DFT results

monoclinic Nb4Mo3Ru7 (P2/m, no. 10) was studied in r²SCAN+SOC, where its density of states within about 0.4 eV of the Fermi level equals 0.634 states/eV per atom.
Within rVV10, triclinic CrCoTe2Br2 (P-1, no. 2) is found to have a formation energy of -0.44 eV/atom.
β-CoGa was studied in DFT-r2SCAN, where its density of states within about 0.4 eV of the Fermi level equals 0.588 states/eV per atom.
The neutral Pd vacancy (site 1 of 4) in tetragonal Cr2Pd9Sb (P4/mmm, no. 123) (supercell size: 24 atoms) was studied in PBEsol+DMFT, where its largest lasting moment of a d shell in the paramagnet equals 4.343 μB and its largest instantaneous moment of a d shell equals 4.430 μB.
tetragonal NbRh3In2 (P4/mmm, no. 123) was studied in DFT-HSE06, where its density of states within about 0.4 eV of the Fermi level equals 0.411 states/eV per atom.
The (110) surface of Zn2PAt (I-42d) (4.2 Å film) was studied in DFT-HSE06, where its surface energy equals 0.33 J/m2.
Within DFT-PBEsol, neutral Ni on the Fe site (site 1 of 2) in orthorhombic Fe3PtNi12 (Pmmm, no. 47) (32-atom cell, chemical potentials of the pure elements) is found to have a formation energy of 0.31 eV.
hexagonal Ti5P3 (P63/mcm, no. 193) was studied in r²SCAN+D3(BJ)-ATM, where its density of states within about 0.4 eV of the Fermi level equals 0.787 states/eV per atom.
Within SCAN, neutral Mg on the Ni site in Mg2Ni3Si Laves phase (supercell size: 24 atoms) is found to have a density of states within about 0.4 eV of the Fermi level of 0.400 states/eV per atom.
Within DFT-PBEsol, monoclinic ordered Cd0.2Zn0.8S0.8Te0.2 (C2, no. 5) is found to have a hole mass (harmonic mean over directions) of 0.460 m_e.
The neutral Hf vacancy in cubic HfTaAl4 (F-43m, no. 216) (supercell size: 48 atoms) was studied in DFT-HSE06, where its density of states within about 0.4 eV of the Fermi level equals 0.307 states/eV per atom.
A (100) surface slab of SrTiN2 (approximately 10 Å thick, with Hf on the outermost Ti sites) was studied in HISS+SOC, where its ionization potential equals 3.69 eV.
Within DFT-r2SCAN, Ta substituting for Ti in karrooite (magnesium dititanate) (Cmcm, no. 63) (1-in-12 replacement) is found to have a net spin moment of the cell of 1 μB and a largest spin moment on one atom of 0.116 μB.
Within LAK, a neutral Si self-interstitial in α-cristobalite silicon(IV) oxide (supercell size: 24 atoms) is found to have a median energy of the optical transitions of 12.24 eV.
Within r²SCAN+D3(BJ), a 2D sheet of monoclinic ordered InSe0.75S0.25 (P2/m, no. 10) (1-layer slab) (remark: doubtful) is found to have an ionization potential of 6.36 eV.
Within DFT-r2SCAN, a neutral P vacancy (site 3 of 6) in Nb4AsP3 (Pm) (32-atom cell) is found to have a calculated gap between filled and empty levels of 0.000 eV.
Within MACE-MPA-0 (machine-learned potential), orthorhombic ordered In0.5Al0.5P0.25Sb0.75 (Cmm2, no. 35) is found to have a bulk modulus of 51 GPa.
The (010) surface plane of orthorhombic Cu3AsTe4 (Pmn21, no. 31) (thickness t = 14.3 Å) was studied in DFT-r2SCAN, where its mean distance to the nearest neighbour equals 2.545 Å, its distance between the film's outermost nuclei equals 12.55 Å and its shortest distance between two atoms equals 2.469 Å.
Sn substituting for Si in cubic V6RhSi (Pm-3, no. 200) (1-in-4 replacement) was studied in optB86b-vdW, where its density of states within about 0.4 eV of the Fermi level equals 1.150 states/eV per atom.
A 2D sheet of rhombohedral Sn2PtSe6 (R-3, no. 148) (1-layer slab) was studied in vdW-DF3-opt2, where its ionization potential equals 6.28 eV.
orthorhombic V3CrAl5 (Imm2, no. 44) was studied in DFT-r2SCAN (remark: doubtful), where its magnetic moment equals 0.13 μB/atom.
The (100) surface plane of tetragonal TiAuAl (I4mm, no. 107) (thickness t = 8.8 Å) was studied in AM05, where its density of states within about 0.2 eV of the Fermi level equals 0.833 states/eV per atom.
Within DFT-r2SCAN, a neutral O vacancy in MnPbTeO6 (P312) (27-atom cell, from the pure elements) (remark: not the ground state) is found to have a formation energy of 2.88 eV.
trigonal NbW4AlN6 (P3m1, no. 156) was studied in BEEF-vdW, where its density of states within about 0.4 eV of the Fermi level equals 0.600 states/eV per atom.
The neutral K vacancy in monoclinic K2CdN12 (C2/m, no. 12) (supercell size: 45 atoms) was studied in DFT (LDA) (remark: doubtful), where its net spin moment of the cell equals 1 μB.
Within DFT-PBEsol, hexagonal Zr3Rh2PdIn3 (P-62m, no. 189) is found to have a bulk modulus of 146 GPa.
The (11-20) surface plane of rhombohedral ordered Cd0.25Hg0.75Se0.5Te0.5 (R3m, no. 160) (thickness t = 8.9 Å) was studied in DFT-r2SCAN, where its ionization potential equals 5.39 eV.
Hf substituting for Y in LiYF4 (I41/a) (1 in 4) was studied in AM05, where its net spin moment of the cell equals 1 μB and its largest spin moment on one atom equals 0.698 μB.
The (101) surface plane of tetragonal Y5CuGa4 (P4/mmm, no. 123) (thickness t = 13.7 Å) was studied in PET-OMAD-S (machine-learned potential), where its surface energy equals 1.24 J/m2.
tetragonal CaZrNb2O8 (I-4m2, no. 119) was studied in DFT-PBEsol, where its bulk modulus equals 141 GPa.
Mg4Pd6SnPb (C2/m) was studied in DFT-r2SCAN, where its formation energy equals -0.63 eV/atom.
triclinic Sr2Ni2SbAsN (P1, no. 1) was studied in DFT-PBEsol, where its volume equals 19.7 Å³/atom.